compound  symmetry  method  K0 [GPa]
In₃Ga₃Sb₂P₄  Cm, monoclinic  PET-OMat-S+D3(BJ) (machine-learned potential)  60
Zr2Au4ZnAl  P-3m1  PET-OMat-S (machine-learned potential)  129
ZrRuNiAl  F4̄3m, cubic  vdW-DF3-opt2  178
Hg₂SnGeAs₄  I4̄, tetragonal  PET-MAD-S 1.6 (machine-learned potential)  59
NbRuRhCu  Pmmm  DFT (PBEsol)  252
Zr₂GaC  R3m, rhombohedral  DFT (PBEsol)  134
ZrSc₂Al₉  P3̄m1, trigonal  PET-OMAD-S (machine-learned potential)  88
Ti6Al2N  P-3m1  DFT (PBEsol)  135
Ti2Nb2CN3  Imm2  DFT (PBEsol)  311
Cd₃WN₄  I4̄2m, tetragonal  DFT (PBEsol)  132
Zn₂SnSiN₄  I4̄, tetragonal  MACE-MPA-0 (machine-learned potential)  148
D022 TaPt3  I4/mmm  MACE-MPA-0 (machine-learned potential)  297
AgCuAl₂  I4̄m2, tetragonal  PET-OMat-S (machine-learned potential)  88
La₂Rh₃Ge  R3̄m, rhombohedral  DFT (PBEsol)  137
Sc4As3Se  Pm-3m  SevenNet-l3i5 (machine-learned potential)  84
RhCu₂Al  I4/mmm, tetragonal  DFT (PBEsol)  180
Hf₂CrRh  P4/mmm, tetragonal  DFT (PBEsol)  173
CaZnGa₄O₈  F4̄3m, cubic  GFN1-xTB (tight binding)  99
Na₂TlBiBr₆  R3, rhombohedral  PET-OMat-S (machine-learned potential)  15
Rb2MnSnS4  I-42m  DFT (PBEsol)  25
ZrAgAl  P6̄m2, hexagonal  MACE-MPA-0 (machine-learned potential)  93
La4Pd3O8  I4/mmm  DFT (PBEsol)  144
Zn₄SiGeO₈  F4̄3m, cubic  rigid-ion Morse (force field)  188
Pd₅SnAs  P4/mmm, tetragonal  DFT (PBEsol)  173